Calculated properties

- irarsite (IrAsS) (space group P213): r2SCAN+SOC intrinsic electrical conductivity divided by the relaxation time at 900 K 0.00012 ×10¹⁸ per Ω m s
- monoclinic BiInS₂ (space group No. 12): r2SCAN+SOC (remark: The undoped crystal's own electrons and holes change the coefficient by 10 μV/K or more up to 10²⁰ per cm³ at 300 K, up to 10²⁰ at 600 K and up to 10²⁰ at 900 K, and the second set's often at heavier doping and lower temperature too. Those values hang on the overlap, and on giving electrons and holes the same relaxation time. r2SCAN can close a real gap. HSE06 gives these bands no gap) undoped σ/τ along the least conducting axis at 300 K 8.7 ×10¹⁸ per Ω m s, undoped σ/τ along the least conducting axis at 600 K 9.5 ×10¹⁸ per Ω m s, undoped σ/τ along the least conducting axis at 900 K 11 ×10¹⁸ per Ω m s
- monoclinic In₂MgSe₂Te₂ (space group No. 5): HSE06+SOC undoped electrical conductivity over relaxation time along the best-conducting direction at 900 K 0.00010 ×10¹⁸ per Ω m s, intrinsic conductivity per relaxation time σ/τ at 900 K along the second most conductive axis 5.6e-05 ×10¹⁸ per Ω m s, undoped σ/τ along the least conducting axis at 900 K 5.3e-05 ×10¹⁸ per Ω m s
- Cu2InBSe4 (space group I-4): r2SCAN+SOC (remark: The undoped crystal's own electrons and holes change the coefficient by 10 μV/K or more up to 10¹⁸ per cm³ at 900 K, and the second set's often at heavier doping and lower temperature too. Those values hang on the gap, and on giving electrons and holes the same relaxation time. r2SCAN usually makes a gap too narrow. HSE06 gives these bands a gap of 1.63 eV) undoped electrical conductivity over relaxation time along the a axis at 600 K 0.0010 ×10¹⁸ per Ω m s, undoped electrical conductivity over relaxation time along the a axis at 900 K 0.037 ×10¹⁸ per Ω m s, intrinsic c-axis conductivity per unit relaxation time (σ_c/τ) at T = 600 K 0.00088 ×10¹⁸ per Ω m s, intrinsic c-axis conductivity per unit relaxation time (σ_c/τ) at T = 900 K 0.032 ×10¹⁸ per Ω m s
- trigonal Bi₂Li₃Y (space group No. 164): HSE06+SOC intrinsic electrical conductivity divided by the relaxation time at 300 K 25 ×10¹⁸ per Ω m s, intrinsic electrical conductivity divided by the relaxation time at 600 K 28 ×10¹⁸ per Ω m s, intrinsic electrical conductivity divided by the relaxation time at 900 K 32 ×10¹⁸ per Ω m s
- monoclinic AsP₃ (space group No. 8): HSE06+SOC undoped electrical conductivity over relaxation time along the best-conducting direction at 300 K 0.00012 ×10¹⁸ per Ω m s, undoped electrical conductivity over relaxation time along the best-conducting direction at 600 K 0.073 ×10¹⁸ per Ω m s, undoped electrical conductivity over relaxation time along the best-conducting direction at 900 K 0.77 ×10¹⁸ per Ω m s, intrinsic conductivity per relaxation time σ/τ at 300 K along the second most conductive axis 8.8e-05 ×10¹⁸ per Ω m s, intrinsic conductivity per relaxation time σ/τ at 600 K along the second most conductive axis 0.054 ×10¹⁸ per Ω m s, intrinsic conductivity per relaxation time σ/τ at 900 K along the second most conductive axis 0.58 ×10¹⁸ per Ω m s
- orthorhombic HfS₃Sn (space group No. 62): HSE06+SOC undoped electrical conductivity over relaxation time along the a axis at 900 K 0.00018 ×10¹⁸ per Ω m s, relaxation-time-normalized electrical conductivity of the undoped crystal parallel to the b axis at 900 K 0.00064 ×10¹⁸ per Ω m s, intrinsic c-axis conductivity per unit relaxation time (σ_c/τ) at T = 900 K 0.00010 ×10¹⁸ per Ω m s
- delta′-NbN (space group P63/mmc): r2SCAN+SOC (remark: The undoped crystal's own electrons and holes change the coefficient by 10 μV/K or more up to 10²¹ per cm³ at 300 K, up to 10²¹ at 600 K and up to 10²¹ at 900 K, and the second set's often at heavier doping and lower temperature too. Those values hang on the overlap, and on giving electrons and holes the same relaxation time. r2SCAN can close a real gap. HSE06 gives these bands no gap) intrinsic electrical conductivity divided by the relaxation time at 300 K 200 ×10¹⁸ per Ω m s, intrinsic electrical conductivity divided by the relaxation time at 600 K 200 ×10¹⁸ per Ω m s, intrinsic electrical conductivity divided by the relaxation time at 900 K 200 ×10¹⁸ per Ω m s